Calculated properties

Within DFT (PBEsol), ordered In0.4Al0.6P0.8Sb0.2 (R3m, #160) (+2% (11-20) biaxial strain) (remark: without LO-TO splitting) is found to have a highest zone-center phonon of 422 cm-1.

Within HSE06 hybrid DFT, Li4AgAu3Se4 (C2/m, #12) (remark: doubtful: it relaxed to a cell whose proportions differ from the given one's by over 8%; without LO-TO splitting) is found to have a highest zone-center phonon of 363 cm-1.

Ba2CoAl (R3m, #160) was studied in PET-OMat-S (machine-learned potential) (remark: without LO-TO splitting), where its highest zone-center phonon equals 264 cm-1.

Within PET-MAD-S 1.6 (machine-learned potential), Ra2YMoO6 (Fm-3m) (-0.75% biaxial strain in the (001) plane) (remark: without LO-TO splitting) is found to have a highest zone-center phonon of 667 cm-1.

Within DFT (PBEsol), Sr2ZnCuAs2 (P-6m2, #187) (remark: without LO-TO splitting) is found to have a highest zone-center phonon of 243 cm-1.

GaVO4 (Cmcm) was studied in DFT (PBEsol) (remark: without LO-TO splitting), where its highest zone-center phonon equals 950 cm-1.

CrB-type YGe ((001) plane strained biaxially by +1.6%, remaining dimensions unchanged) was studied in r2SCAN meta-GGA (remark: without LO-TO splitting), where its highest zone-center phonon equals 199 cm-1.

MnAlSn (Pnma, #62) was studied in DFT (PBEsol) (remark: without LO-TO splitting), where its highest zone-center phonon equals 375 cm-1.

Within r2SCAN meta-GGA, LiMg3Ge8 (R-3m, #166) (remark: without LO-TO splitting) is found to have a highest zone-center phonon of 342 cm-1.

CaAg2 (Imma, #74) (-3% (010) biaxial strain) was studied in MACE-MPA-0 (machine-learned potential) (remark: without LO-TO splitting), where its highest zone-center phonon equals 165 cm-1.

Within PET-MAD-S 1.6 (machine-learned potential), rock-salt TaC (Fm-3m, #225) ([111] axis strained uniaxially by +1.5%) (remark: without LO-TO splitting) is found to have a highest zone-center phonon of 511 cm-1.

Within HSE06 hybrid DFT, Ag6TeS6 (R-3m) (remark: without LO-TO splitting) is found to have a highest zone-center phonon of 335 cm-1.